Simulation summary

r²SCAN gives the (001) surface of GdMn2Ge2 (I4/mmm) (remark: on the Gd side of (001), next to Gd) a dissociative chemisorption energy of NH3 with fragments on neighbouring sites at the r²SCAN level of -1.74 eV.